Computed values

HSE03+SOC run on orthorhombic CoIrNbRu in Pmmm, +1.6% equibiaxial strain in (001) finished: calculated bandgap energy = 0.0 eV
PET-OMAD-S (machine-learned potential) run on trigonal Ga2In2PSb3 in P3m1 (remark: without LO-TO splitting) finished: highest optical phonon frequency at Γ = 300 cm⁻¹
MS-B86bl run on cubic CoCu4Nb in F-43m finished: calculated bandgap energy = 0.0 eV
PBEsol run on trigonal C3NbTa2W3 in P3m1 finished: elastic constant C33 = 537.6 GPa, elastic constant C44 = 155.0 GPa, Poisson's ratio (Voigt–Reuss–Hill average) = 0.258, longitudinal sound velocity v_l (polycrystalline) = 5.935 km s⁻¹, transverse sound velocity v_t of the polycrystalline aggregate = 3.389 km s⁻¹, Debye temperature from elastic constants = 477.6 K